DFT results

an unsaturated bond on three-coordinate Si (nearest neighbors Ge, O and Si) near the boundary between SiO2 and the (001) face of Si0.5Ge0.5 strained to the lattice parameter of Si (0.7 Å into the Si0.5Ge0.5 from interface 2, total charge 0, reaction: Si-H + H′2 → Si-H′ + HH′) was studied in HSE06 (remark: one path at one site in one model; the products have a lower arrangement; this method missed its lab check), where its FS energy vs. lone neutral passivated center and H2(g) equals 0.83 eV. model 3 of the (Si2O)≡Si• dangling bond near the Si(001)/SiO2 interface (0.7 Å into the Si from interface 2, total charge 0, reaction: Si-H + H′2 → Si-H′ + HH′) was studied in r²SCAN+rVV10 (remark: one path at one site in one model; the products have a lower arrangement; the same calculation in HSE06 missed its lab check), where its FS energy vs. lone neutral passivated center and H2(g) equals 0.77 eV. an O-Hf2 dangling bond near the amorphous-HfO2/monolayer-WSe2 heterointerface (1.2 Å into the amorphous HfO2 from interface 2, total charge 0, reaction: O-H + H′2 → O-H′ + HH′) was studied in HSE06+D3(BJ) (remark: one path at one site in one model; an end point may not be fully relaxed; not checked against measurements), where its FS energy vs. lone neutral passivated center and H2(g) equals 0.15 eV.